Sr2Pd6ZnSi [C2/m] was studied in DFT (r2SCAN), where its average atomic basin volume of strontium from Bader analysis equals 19.2 Å^3, its average atomic basin volume of palladium from Bader analysis equals 22.7 Å^3, its average atomic basin volume of zinc from Bader analysis equals 15.8 Å^3 and its average atomic basin volume of silicon from Bader analysis equals 12.4 Å^3.
Sr2CuIn7 [P-4m2, No. 115] was studied in DFT (r2SCAN), where its average atomic basin volume of strontium from Bader analysis equals 22.0 Å^3, its average atomic basin volume of copper from Bader analysis equals 21.6 Å^3 and its average atomic basin volume of indium from Bader analysis equals 29.4 Å^3.
La2Au3Al4Sb [P-4m2, No. 115] was studied in DFT (r2SCAN), where its average atomic basin volume of lanthanum from Bader analysis equals 23.0 Å^3, its average atomic basin volume of gold from Bader analysis equals 33.5 Å^3, its average atomic basin volume of aluminum from Bader analysis equals 9.7 Å^3 and its average atomic basin volume of antimony from Bader analysis equals 30.4 Å^3.
Ag4SeF2 [Fdd2, No. 43] was studied in DFT (r2SCAN), where its average atomic basin volume of silver from Bader analysis equals 19.1 Å^3, its average atomic basin volume of selenium from Bader analysis equals 22.7 Å^3 and its average atomic basin volume of fluorine from Bader analysis equals 13.0 Å^3.
Within r²SCAN+rVV10, Ba3PdAs4 [Immm] is found to have an average atomic basin volume of barium from Bader analysis of 29.3 Å^3, an average atomic basin volume of palladium from Bader analysis of 25.6 Å^3 and an average atomic basin volume of arsenic from Bader analysis of 31.9 Å^3.
Ni5Zn2 [Cccm] was studied in DFT (r2SCAN), where its average atomic basin volume of nickel from Bader analysis equals 11.5 Å^3 and its average atomic basin volume of zinc from Bader analysis equals 11.8 Å^3.
Y3Fe2Al3O12 [Ia-3d, No. 230] was studied in r²SCAN+U, where its average atomic basin volume of yttrium from Bader analysis equals 11.9 Å^3, its average atomic basin volume of iron from Bader analysis equals 7.5 Å^3, its average atomic basin volume of aluminum from Bader analysis equals 3.6 Å^3 and its average atomic basin volume of oxygen from Bader analysis equals 13.8 Å^3.
Ni2AsS2 [P63/mmc, No. 194] was studied in r²SCAN+rVV10, where its average atomic basin volume of nickel from Bader analysis equals 10.1 Å^3, its average atomic basin volume of arsenic from Bader analysis equals 15.6 Å^3 and its average atomic basin volume of sulfur from Bader analysis equals 19.9 Å^3.
BaGaSn2 [P21/m] was studied in DFT (r2SCAN), where its average atomic basin volume of barium from Bader analysis equals 29.5 Å^3, its average atomic basin volume of gallium from Bader analysis equals 23.4 Å^3 and its average atomic basin volume of tin from Bader analysis equals 34.4 Å^3.
Mg2PdSi2 [P4/mbm, No. 127] was studied in DFT (r2SCAN), where its average atomic basin volume of magnesium from Bader analysis equals 6.1 Å^3, its average atomic basin volume of palladium from Bader analysis equals 24.4 Å^3 and its average atomic basin volume of silicon from Bader analysis equals 23.5 Å^3.
B1 LiF was studied in DFT (r2SCAN), where its average atomic basin volume of lithium from Bader analysis equals 2.7 Å^3 and its average atomic basin volume of fluorine from Bader analysis equals 13.1 Å^3.
CaY3Sb4 [P2/c] was studied in r²SCAN+rVV10, where its average atomic basin volume of calcium from Bader analysis equals 14.6 Å^3, its average atomic basin volume of yttrium from Bader analysis equals 17.0 Å^3 and its average atomic basin volume of antimony from Bader analysis equals 43.9 Å^3.
Y2IrPd [Fm-3m, No. 225] was studied in DFT (r2SCAN), where its average atomic basin volume of yttrium from Bader analysis equals 14.5 Å^3, its average atomic basin volume of iridium from Bader analysis equals 29.3 Å^3 and its average atomic basin volume of palladium from Bader analysis equals 23.8 Å^3.
Sr2CaGeO [P4/mmm, No. 123] was studied in DFT (r2SCAN), where its average atomic basin volume of strontium from Bader analysis equals 19.6 Å^3, its average atomic basin volume of calcium from Bader analysis equals 15.4 Å^3, its average atomic basin volume of germanium from Bader analysis equals 50.1 Å^3 and its average atomic basin volume of oxygen from Bader analysis equals 15.8 Å^3.
Y3Cu2Ga9 [Immm, No. 71] was studied in DFT (r2SCAN), where its average atomic basin volume of yttrium from Bader analysis equals 16.0 Å^3, its average atomic basin volume of copper from Bader analysis equals 15.5 Å^3 and its average atomic basin volume of gallium from Bader analysis equals 18.9 Å^3.
Ca2Pd2In [C2/c] was studied in DFT (r2SCAN), where its average atomic basin volume of calcium from Bader analysis equals 14.8 Å^3, its average atomic basin volume of palladium from Bader analysis equals 28.2 Å^3 and its average atomic basin volume of indium from Bader analysis equals 28.8 Å^3.
Within r²SCAN+U+rVV10, MnIrBr6 [P-31m, No. 162] is found to have an average atomic basin volume of manganese from Bader analysis of 11.3 Å^3, an average atomic basin volume of iridium from Bader analysis of 15.8 Å^3 and an average atomic basin volume of bromine from Bader analysis of 32.6 Å^3.
Cs3PrTb2S6 [C2/m, No. 12] was studied in r²SCAN+rVV10, where its average atomic basin volume of cesium from Bader analysis equals 35.7 Å^3, its average atomic basin volume of praseodymium from Bader analysis equals 20.0 Å^3, its average atomic basin volume of terbium from Bader analysis equals 16.5 Å^3 and its average atomic basin volume of sulfur from Bader analysis equals 32.7 Å^3.
CrMn2AsN [I-42m, No. 121] was studied in DFT (r2SCAN), where its average atomic basin volume of chromium from Bader analysis equals 11.1 Å^3, its average atomic basin volume of manganese from Bader analysis equals 11.0 Å^3, its average atomic basin volume of arsenic from Bader analysis equals 22.8 Å^3 and its average atomic basin volume of nitrogen from Bader analysis equals 10.8 Å^3.
C26H20MnN10O4S2 [P-1] was studied in r²SCAN+rVV10, where its average atomic basin volume of manganese from Bader analysis equals 10.2 Å^3, its average atomic basin volume of carbon from Bader analysis equals 9.6 Å^3, its average atomic basin volume of oxygen from Bader analysis equals 15.9 Å^3, its average atomic basin volume of nitrogen from Bader analysis equals 16.0 Å^3, its average atomic basin volume of hydrogen from Bader analysis equals 5.3 Å^3 and its average atomic basin volume of sulfur from Bader analysis equals 32.6 Å^3.
ZnAu2GeTe4 [I-42m, No. 121] was studied in r²SCAN+rVV10, where its average atomic basin volume of zinc from Bader analysis equals 17.7 Å^3, its average atomic basin volume of gold from Bader analysis equals 28.6 Å^3, its average atomic basin volume of germanium from Bader analysis equals 21.7 Å^3 and its average atomic basin volume of tellurium from Bader analysis equals 35.0 Å^3.
Within DFT (r2SCAN), AgMn4Se8 [F-43m, No. 216] is found to have an average atomic basin volume of silver from Bader analysis of 22.2 Å^3, an average atomic basin volume of manganese from Bader analysis of 10.8 Å^3 and an average atomic basin volume of selenium from Bader analysis of 28.3 Å^3.
Within DFT (r2SCAN), TmCoSi2 [Cmcm, No. 63] is found to have an average atomic basin volume of thulium from Bader analysis of 14.6 Å^3, an average atomic basin volume of cobalt from Bader analysis of 14.7 Å^3 and an average atomic basin volume of silicon from Bader analysis of 16.6 Å^3.
Within DFT (r2SCAN), Zn3ScGaO6 [R3m, No. 160] is found to have an average atomic basin volume of zinc from Bader analysis of 10.4 Å^3, an average atomic basin volume of scandium from Bader analysis of 8.6 Å^3, an average atomic basin volume of gallium from Bader analysis of 7.8 Å^3 and an average atomic basin volume of oxygen from Bader analysis of 13.1 Å^3.